With r2SCAN, we obtain for an H atom (neighbours Zn at 1.70 Å (which has 3 O), In at 2.08 Å (5 O), In at 2.17 Å (4 O); nearest O at 2.59 and 2.66 Å) at an O vacancy holding one H (charge +1; as H on metal; the missing O was bonded to 3 In and 1 Zn; nearest metals Zn at 1.9 Å, In at 2.2 Å, In at 2.4 Å, In at 2.6 Å and In at 3.5 Å) in amorphous 2:1:1 indium-gallium-zinc oxide (remark: such values missed their lab check, which had only other elements; a learned potential made the glass) a quadrupole coupling C_Q of ²H of 0.043 MHz and a field-gradient asymmetry η of 0.56. With ωB97X-D3(BJ), we obtain for the gas-phase reaction Si(CH3)3(N(CH3)2) + cyclo[NHSiH2NHSiH2] → Si(CH3)3(cyclo[NSiH2NHSiH2]) + HN(CH3)2 (second reactant: a molecular model of a silazane ring of two Si; surface modeled: silicon nitride) (remark: a structure keeps a stray imaginary mode) a reaction entropy at 298 K and 1 bar of 13.3 J/(mol K) and a zero-point contribution to the reaction enthalpy of 2.9 kJ/mol. Calculations on Cd_Sn in free-standing monolayer 1T-SnSe₂ with HSE06 (remark: such sites, shapes and spins missed their lab check) yield a net spin moment (charge +2) of 0.0 μB, a distance from the Cd atom to its nearest neighbour, Se (charge +2) of 2.57 Å, a Bader charge of the Cd atom (charge +2) of 0.78 e, a net spin moment (charge +1) of 1 μB, a distance from the Cd atom to its nearest neighbour, Se (charge +1) of 2.59 Å and a Bader charge of the Cd atom (charge +1) of 0.77 e. With r2SCAN, we obtain for the (Hᵢ + Hᵢ) complex in alpha-Al₂O₃ (most stable geometry for each charge state) (remark: not checked against measurements) a lowest principal value of the elastic dipole (positive if it expands the crystal) (charge 0) of 5.5 eV, a middle principal value of the elastic dipole (positive if it expands the crystal) (charge 0) of 8.4 eV and a highest principal value of the elastic dipole (positive if it expands the crystal) (charge 0) of 9.2 eV. With B2GP-PLYP-D3(BJ)//ωB97X-D3(BJ), we obtain for the gas-phase ion-pair formation e⁻ + InMe2(NCO) → InMe(NCO)⁺ + CH3⁻ + e⁻ (remark: not checked against measurements) a thermochemical threshold energy at 0 K of 9.61 eV. Calculations on the aqueous cleavage of the Si-Sn bond of SiH2(OH)-SnH3 (a cluster model of SiGeSn) by HF (3 further explicit waters, etchant at 1 mol/L, associative path) with DLPNO-CCSD(T)/CBS//B3LYP-D4 plus ωB97M-V/SMD solvation (remark: this method missed its lab check) yield a Gibbs energy barrier at 25 °C (largest rise from the reactants or any minimum reached first) of 71.0 kJ/mol and a log10 of the Eyring rate per bond in s⁻¹ (25 °C, 1 mol/L of etchant) of 0.4. Calculations on the elementary step MoO(OH)Br₂(ads) + H(ads) → MoOBr₂(ads) + H₂O(ads) on the Si-terminated (110) surface of Mo₃Si with harmonic transition-state theory on optB88-vdW//rev-vdW-DF2 (remark: the same calculation in rev-vdW-DF2 missed its lab check on barriers) yield a log10 of the forward rate constant in s⁻¹ (200 °C, per site at unit coverages) of -2.1, a log10 of the forward rate constant in s⁻¹ (300 °C, per site at unit coverages) of 0.7, a log10 of the forward rate constant in s⁻¹ (400 °C, per site at unit coverages) of 2.7 and a log10 of the backward rate constant in s⁻¹ (300 °C, per site at unit coverages) of 2.3. Calculations on CO adsorbed on Ru(101̄5) (cell cross-section 1.35 nm^2) with RPBE//rev-vdW-DF2 yield a mean adsorption energy per adsorbate (negative if bound) (15.5 per nm²) of -0.79 eV. Calculations on Al on Ge's site at the coherent twin boundary on (111) in Ge (space group Fd3̄m) (q = -1) with r2SCAN (VASP) yield a Bader charge of Al (on the site nearest the fault plane) of 1.8 e, a shortest Al-Ge distance (on the site nearest the fault plane) of 2.452 Å, a displacement of Al off its site (on the site nearest the fault plane) of 0.01 Å, a Bader charge of Al (far from the fault) of 1.8 e, a shortest Al-Ge distance (far from the fault) of 2.451 Å and a displacement of Al off its site (far from the fault) of 0.00 Å. With HSE06 on r2SCAN+rVV10 geometries, we obtain for a missing O atom at the (010) 180° domain wall of ferroelectric orthorhombic HfO₂ (space group Pca2₁) (with the tetragonal pattern kept and the polar layers in register, at -1% biaxial strain across the polar axis, charge +2, defect at (0.25, 0.75, 0.25) of the non-polar parent's cell, 3-fold O site, one defect per 53 Å² of wall, wall moving with oxygen staying in its cation tetrahedron) (remark: not checked against measurements; the wall slides freely from some places; uncorrected for its images' field, which can attract the wall) a highest overall climb for the wall to pass the defect (easier direction) of 0.771 eV and a highest overall climb for the wall to pass the defect (harder direction) of 0.792 eV. With r2SCAN ΔSCF on r2SCAN+rVV10 geometries, we obtain for an O atom (in Cl2MoO2; bonded to Mo, and to 3 Al of the surface; one of 2 alike) of reacted MoO2Cl2 (split into ClMo (on Al), 2 × O (on Al) and Cl (on Al)) on clean Al(111) (adsorbed at an areal density of 0.91/nm²) (remark: its lab check passed, but had no case like this; other products may be lower) a core-level O 1s binding energy (from the Fermi level, calibrated to one measured line) of 531.18 eV. With r2SCAN+rVV10, we obtain for the reaction AsH3(g) → AsH2* + H* (dissociative adsorption) at neighbouring atoms of two dimers in one row (bare Si and bare Si) on clean silicon (001) surface with a 2×1 reconstruction (periodic surface cell, 2.36 nm²) (remark: not checked against measurements) an adsorption energy before reaction (negative if bound) of -1.01 eV. Calculations on the surface step SiHOC(CH₃)(CHC(CH₃)(O))* → SiOC(CH₃)(CHC(CH₃)(O))* + H* on the Ni/Si-terminated NiSi(111) surface with RPBE//rev-vdW-DF2 (remark: the saddle has no imaginary mode on a rigid slab; the saddle is mainly another motion than the bond's breaking) yield an activation barrier from the adsorbed reactant of 0.73 eV. Calculations on breakdown of CCHCHCCHCO already adsorbed on iridium (111) into CHCCHCHC* and CO* with rev-vdW-DF2 (remark: not checked against measurements) yield a reaction energy (each species adsorbed separately) of -0.92 eV. Calculations on the gas-phase reaction Mg(EtCp)2 + NH3 → Mg(EtCp)(NH2) + EtCpH with transition-state theory on CCSD(T)//PBE0-D3(BJ) (remark: not checked against measurements; the saddle lies below the separated products; the barrier from the reactants' complex may be much higher) yield a log10 of the rate per molecule in s⁻¹ under 100 Pa of the co-reactant (200 °C) of -5.4, a log10 of the rate per molecule in s⁻¹ under 100 Pa of the co-reactant (300 °C) of -3.9 and a log10 of the rate per molecule in s⁻¹ under 100 Pa of the co-reactant (400 °C) of -2.9. With B2GP-PLYP-D3(BJ)//ωB97X-D3(BJ), we obtain for electron-impact ion-pair formation from gas-phase BCl(OH₂) giving B(OH₂)⁺ and Cl⁻ (remark: not checked against measurements) a thermochemical threshold energy at 0 K of 7.83 eV. Calculations on the reaction O-H* + GeCl4 → O-GeCl3* + HCl on dehydrated amorphous SiO₂ with 1.4 free OH groups per nm² and strained, exposed Si atoms (simulation cell cross-section 1.45 nm²) with r2SCAN+rVV10 (remark: one patch of a glass that a learned potential made; the slab has a lower form) yield a Bader charge of the reacting O atom at the transition state of -1.41 e, a Bader charge of the reacting H atom at the transition state of 0.57 e, a Bader charge of the reacting Ge atom at the transition state of 2.07 e and a Bader charge of the reacting Cl atom at the transition state of -0.59 e. With HSE06 + one-dimensional multiphonon theory, we obtain for the (V_Zn + V_O) complex in InGaZnO₄ (space group P2/m) (ordered cation arrangement, at the O site with 2 Ga and 2 Zn nearest neighbours, mean distance 1.99 Å, net magnetization 0 μB in charge state +2 and 1 μB in charge state +1, metastable structure in charge state +1) (remark: one charge is never the lowest (negative U); such values missed their lab check badly, and real capture can be far faster) a direct multiphonon capture cross-section at 300 K (hole capture at charge +1) of 1e-24 cm², a direct multiphonon capture cross-section at 450 K (hole capture at charge +1) of 5.2e-23 cm² and a direct multiphonon capture coefficient at 300 K (hole capture at charge +1) of 8.2e-18 cm³/s. With r2SCAN+rVV10, we obtain for Ca/Mo co-substituted Pca2₁ ZrO₂ (Ca on 3.12% of cation sites, Mo on 3.12% of cation sites) (fully relaxed, single Zr₃₀CaMoO₆₄ SQS) a volume per cation site of 33.99 Å³ and a mean polar displacement of the anions from their fluorite sites of 0.283 Å. Calculations on gas-phase negative ion formation via e⁻ + GaH₂I → GaH₂ + I⁻ with CCSD(T)//ωB97X-D3(BJ) (remark: not checked against measurements) yield a thermochemical threshold energy at 0 K of 0.31 eV. With HISS + one-dimensional multiphonon theory with HSE06 coupling, we obtain for Rhᵢ in GaN (net spin moment: 0 μB for charge +3, 1 μB for charge +2) (remark: the repulsion is overstated; such values missed their lab check badly, and real capture can be far faster) a direct multiphonon capture cross-section at 300 K (hole capture at charge +2) of 1.1e-20 cm². With LAK on r2SCAN geometries, we obtain for an O atom (bonded to 3 In and 1 Ga; 2.16 Å from the defect) at an O vacancy holding one H (charge +1; as H on metal; the missing O was bonded to 4 In; nearest metals In at 2.0 Å, In at 2.3 Å, In at 2.4 Å, In at 2.4 Å and In at 3.4 Å) in amorphous 3:1:2 indium-gallium-zinc oxide (remark: such values missed their lab check; a learned potential made the glass; the structure isn't a minimum in HSE06; includes a lasting rearrangement of the glass) a quadrupole coupling C_Q of ¹⁷O of 2.58 MHz. With r2SCAN+rVV10, we obtain for planar-constrained hexagonal h-ZnO with 66.7% of the cations replaced by Mg (epitaxially strained to the (0001) plane of the wurtzite phase at 0% biaxial strain, single Mg₃₂Zn₁₆O₄₈ SQS) a volume per cation site of 20.63 Å³, a c/a ratio of 1.378 and a mean in-plane stress (positive if tensile) of -23.3 GPa. With HISS, we obtain for a Si DB with three O nearest neighbours near the Si(001)/SiO₂ interface (model #3) (3.6 Å into the amorphous SiO2 from interface 2, total charge 0, reaction: Si• + HCl → Si-Cl + H) (remark: one path at one site in one model; the released atom ends up bonded, not free; not checked against measurements) an energy of the initial state relative to the neutral dangling bond alone and HCl in the gas of -0.04 eV, an energy of the transition state relative to the neutral dangling bond alone and HCl in the gas of 0.39 eV and a reaction energy from separated reactants to separated products of -0.46 eV.